Computed values

Q: What does r²SCAN with HSE06 band edges give for the CoSi/InAs(001) metal-semiconductor junction (remark: this method failed a lab check: a barrier's change between two contacts on one III–V crystal; this method failed a lab check: a barrier's change between two nitrides or other such compounds on Si or Ge)?
A: The n-type barrier height is -0.32 eV and the p-type barrier height is 0.57 eV.

Task: estimate the r²SCAN+rVV10 with HSE06 band edges result for a Pd(111)/Al-terminated LiAlO₂(101) stack.
Answer: n-type barrier height 3.76 eV

Task: estimate the r²SCAN+rVV10 result for Sc₂Se₃(001) on Ga₂AsP(100) [zincblende (110)].
Answer: work per unit area to separate the interface into two free surfaces 1.14 J/m^2, d_min (film–substrate) 2.48 Å and interfacial dipole shift -0.41 eV

Task: estimate the r²SCAN+rVV10 with HSE06 band edges result for an Au(111)/baddeleyite-type ZrO₂(−111) stack.
Answer: n-type barrier height 1.96 eV
Measurements on Au on ZrO2 find a Schottky barrier for electrons of 3.5 eV (ALD film on (100) Si, internal photoemission).

Q: What does r²SCAN with HSE06 band edges give for the PtIn₂/AlSb(001) metal-semiconductor junction (remark: this method failed its lab check)?
A: The n-type barrier height is 0.58 eV and the p-type barrier height is 0.99 eV.

Task: estimate the r²SCAN+rVV10 result for a Fe(110)/Mo₂N(101) stack (remark: this method failed its lab check).
Answer: reversible work per unit area to separate the interface into two free surfaces 4.08 J/m^2, adhesion work (no more than twice the surface energy of the metal) 4.08 J/m^2 and wetting angle θ 64 degrees

Task: estimate the r²SCAN+rVV10 with HSE06 band edges result for In(101) on SrO(001) (rock salt structure).
Answer: n-type barrier height 1.87 eV

Q: What does r²SCAN+rVV10 with HSE06 band edges give for a film of SiC(110) (F-43m) on CaS(100)?
A: The valence band offset Ev(film) − Ev(substrate) is 0.26 eV and the conduction band offset Ec(film) − Ec(substrate) is -0.91 eV.